LiPtSr₂ [R3m, No. 160] (on the lattice of Sr2PtZn) was studied in optB86b-vdW (remark: doubtful), where its mean carrier speed at the Fermi energy equals 4.245 10⁵ m/s.

GaSn₃ [Pm-3m, No. 221] was studied in AM05 (remark: doubtful), where its mean carrier speed at the Fermi energy equals 9.339 10⁵ m/s.

GaNi₃ [I4/mmm, No. 139] was studied in DFT (r2SCAN), where its mean carrier speed at the Fermi energy equals 1.806 10⁵ m/s, its G_VRH equals 71.95 GPa, its Young's modulus E in the Hill approximation equals 193.3 GPa, its elastic stiffness coefficient c11 equals 282.0 GPa, its elastic stiffness coefficient c12 equals 140.8 GPa and its elastic stiffness coefficient c13 equals 192.4 GPa.

Cu₃W [Fm-3m, No. 225] (-3.6% biaxial strain in the (001) plane) was studied in WC, where its mean carrier speed at the Fermi energy equals 3.349 10⁵ m/s.

AuV [P2₁/m, No. 11] was studied in DFT (PBEsol) (remark: doubtful), where its mean carrier speed at the Fermi energy equals 3.191 10⁵ m/s.

B2 PbS (at 1.5 GPa) was studied in DFT-LDA, where its mean carrier speed at the Fermi energy equals 5.974 10⁵ m/s.

Within PBEsol+SOC, AgCu₃ [I4/mmm, No. 139] (on the lattice of Cu3In) (remark: doubtful) is found to have a mean carrier speed at the Fermi energy of 10.71 10⁵ m/s.

ZrGe [P63/mmc] (started as wurtzite) was studied in DFT (r2SCAN) (remark: doubtful), where its mean carrier speed at the Fermi energy equals 4.376 10⁵ m/s.